DFT results

crystal; symmetry; case; functional; remark; result
Ti3Se4; P63/m; (0001) surface, 7.1 Å film; DFT (LDA); doubtful: it includes the strain energy of another functional's geometry; specific surface energy 1.05 J/m2
Ca6SnGeO2; Fm-3m; -; DFT-PBEsol; -; a-axis lattice constant 9.443 Å
Sn2GeSiO8; P2/m; -; DFT-PBEsol; -; hole effective mass (harmonic mean over directions) 1.361 m_0
Zn2SSe; R3m; (11-20) slab, 5.8 Å film; DFT-PBEsol; -; specific surface energy 0.48 J/m2
In4Sb3As; P-43m; neutral point defect As_Sb, 32-atom cell, from the pure elements; DFT (r2SCAN); doubtful: it includes the strain energy of another functional's geometry; E_f -0.10 eV
HfTiGe2; P2_1/m; (010) slab, 11.4 Å film; r2SCAN+SOC; -; theoretical band gap E_g 0.00 eV
RbAgIn2Br8; P-1; -; PBE+D3(BJ); doubtful: it includes the strain energy of another functional's geometry; excess enthalpy over a mechanical mixture of P21/c RbInBr4 and P21/c AgInBr4 4.693 meV atom⁻¹
LiSc2Pt; Fm-3m; -; PET-OMAD-S (machine-learned potential); -; formation enthalpy -0.77 eV/atom
Cs2SnI6; Fm-3m; (111) surface, 6.7 Å film; DFT (r2SCAN); -; CBM depth below vacuum 5.01 eV
Sb4SSe3Te2; P1; neutral point defect Se_Te (site 2 of 2), 30-atom cell, from the pure elements; DFT (LDA); doubtful: it includes the strain energy of another functional's geometry; E_f -0.05 eV
Zn3SSe2; P3m1; neutral Se-on-S antisite, 24-atom cell, from the pure elements; revPBE+D3(BJ); doubtful: it includes the strain energy of another functional's geometry; E_f 0.35 eV
Sn4S3Se5; Pm; sheet, 2 layers; r2SCAN+D3(BJ); -; theoretical E_g^dir 1.113 eV
zinc-blende GaSb; F-43m; -; PET-MAD-S 1.6 (machine-learned potential); -; Γ-point frequency of the computational cell's topmost phonon branch 221.4 cm^-1
Pd2SiGe; Pmc2_1; -; DFT-PBEsol; -; mean atomic volume 15.2 Å³ per atom
tin carbide (SnC); P6_3mc; neutral point defect V_C (site 2 of 2), under +0.8% of biaxial strain in the (0001) plane, 32-atom cell, C-rich; DFT-PBE; doubtful: it includes the strain energy of another functional's geometry; E_f 0.09 eV
Na2CdSnSe4; C2/m; -; DFT-PBEsol; -; "a-axis lattice constant 14.05 Å; unit-cell parameter b 3.976 Å; c lattice constant 6.923 Å; density 5.168 g cm⁻³; average nearest-neighbor distance ⟨d_NN⟩ 2.779 Å; conventional unit cell angle β 99.94 degrees"